Calculated properties

Within r2SCAN, BaMg2P2 [#164] is found to have a shear modulus G of 41 GPa and an elastic modulus (E) of 98 GPa.
Gd2AgSi3 [#44] was studied in r²SCAN+rVV10, where its shear modulus G equals 57 GPa and its elastic modulus (E) equals 145 GPa.
monoclinic Ce2Si2O7 was studied in r2SCAN, where its shear modulus G equals 35 GPa and its elastic modulus (E) equals 92 GPa.
Within r2SCAN, Fe2Rh2Ga [#166] is found to have a shear modulus G of 76 GPa and an elastic modulus (E) of 203 GPa.
Within r²SCAN+rVV10, monoclinic CaSi2O5 is found to have a shear modulus G of 68 GPa and an elastic modulus (E) of 183 GPa.
Within r2SCAN, Mn4Fe3Al2 [#2] is found to have a shear modulus G of 61 GPa and an elastic modulus (E) of 153 GPa.
Within r2SCAN, NaCo3O6 [#12] is found to have a shear modulus G of 43 GPa and an elastic modulus (E) of 108 GPa.
Within r2SCAN, NiPdPtGe [#69] is found to have a shear modulus G of 61 GPa and an elastic modulus (E) of 167 GPa.
3R-La2Ni7 was studied in r2SCAN, where its shear modulus G equals 48 GPa and its elastic modulus (E) equals 128 GPa.
Within r2SCAN, C14 WFe2 is found to have a shear modulus G of 120 GPa and an elastic modulus (E) of 307 GPa.
Within r²SCAN+rVV10, BaYAgSe3 [#63] is found to have a shear modulus G of 27 GPa and an elastic modulus (E) of 69 GPa.
VW2MnB4 [Pmm2] was studied in r2SCAN, where its shear modulus G equals 215 GPa and its elastic modulus (E) equals 521 GPa.
Within r2SCAN, Ti3Ga4 [#10] is found to have a shear modulus G of 79 GPa and an elastic modulus (E) of 192 GPa.
Within r2SCAN, Sr2Pt10H [#35] is found to have a shear modulus G of 68 GPa and an elastic modulus (E) of 179 GPa.
Y3ZnC3 [#51] was studied in r²SCAN+D4, where its shear modulus G equals 51 GPa and its elastic modulus (E) equals 128 GPa.
La6Rh3Au [#11] was studied in r2SCAN, where its shear modulus G equals 13 GPa and its elastic modulus (E) equals 36 GPa.